Computed values

- Pt₂Fe₇ (#162): r2SCAN (remark: doubtful: the cells may be in different spin or electronic states, so their differences needn't come from the stated change) lowest zone-centre optic mode frequency (negative when imaginary) 88.17 1/cm
- strontium orthogermanate (#40), (010) in-plane biaxial strain of -1%: r2SCAN lowest zone-centre optic mode frequency (negative when imaginary) 82.86 1/cm, mean clamped-ion dielectric constant 3.174, polarization-averaged long-wavelength refractive index 1.782
- B₂NP (#26): PET-OMat-S (machine-learned potential) lowest zone-centre optic mode frequency (negative when imaginary) 247.8 1/cm, average lattice thermal conductivity at 300 K 107.1 W m-1 K-1, orientation-averaged phonon thermal conductivity at 300 K for isotopically pure material 114.5 W m-1 K-1
- RuSi₂Al₆ (#189): PBEsol lowest zone-centre optic mode frequency (negative when imaginary) 135.3 1/cm